r2SCAN+U gives Na2Mn3Cl8 in #166 an E_f of -1.8 eV/atom.
r2SCAN+U gives FeF3 (ferric fluoride) in #146 an E_f of -2.6 eV/atom. Experiment gives FeF3 (R-3c) a formation enthalpy of -1042 kJ/mol, or -2.7 eV/atom (298 K).
r2SCAN gives La2GdAs2 in #166 an E_f of -1.4 eV/atom.
r2SCAN+rVV10 predicts that zinc-blende BP in F-43m has an E_f of -0.5 eV/atom. As measured, it has a formation enthalpy of -29 kcal/mol (cubic, 295 K, from violet phosphorus).
r2SCAN+D4 gives BiSiTe3 in R-3 an E_f of -0.2 eV/atom.
r2SCAN predicts that MoFeCo4Ga2 in #123 has an E_f of -0.2 eV/atom.
PBE gives K2TiTeO6 in #225 an E_f of -1.8 eV/atom.
r2SCAN predicts that Li2BeC in #194 has an E_f of 0.0 eV/atom.
r2SCAN predicts that NbNiP in Pnma has an E_f of -0.9 eV/atom.
r2SCAN gives Ba2Rh4As3P in #99 an E_f of -1.0 eV/atom.
r2SCAN+rVV10 gives Ta2WCTe2 in #156 an E_f of -0.2 eV/atom.
PBE gives ThHf2O6 in P42/mnm an E_f of -3.5 eV/atom.
PBEsol gives CrBe4Al in R3m an E_f of -0.1 eV/atom.
r2SCAN gives TlCuMnS2 in Cc an E_f of -0.6 eV/atom.
r2SCAN predicts that K2BaO2 in #122 has an E_f of -1.7 eV/atom.
PBEsol predicts that NaCaC2N in #8 has an E_f of -0.3 eV/atom.
PBE predicts that NiAs-type IrTe has an E_f of 0.1 eV/atom.
r2SCAN+rVV10 gives NiI2 (nickelous iodide) in #58 an E_f of -0.2 eV/atom. When NiI2 (R-3m) is measured, the formation enthalpy is -86 kJ/mol (298 K).
r2SCAN gives RhRuO4 in #65 an E_f of -1.1 eV/atom.
r2SCAN gives Tl3TaS4 in #31 an E_f of -0.8 eV/atom.
r2SCAN gives ReAl in #221 an E_f of 0.0 eV/atom.
r2SCAN predicts that Zn2MnPCl3 in Pmm2 has an E_f of -1.0 eV/atom.
r2SCAN+rVV10 predicts that Pm2AsS in #141 has an E_f of -2.1 eV/atom.
PBE gives SrMnBi2 in #139 an E_f of -0.3 eV/atom.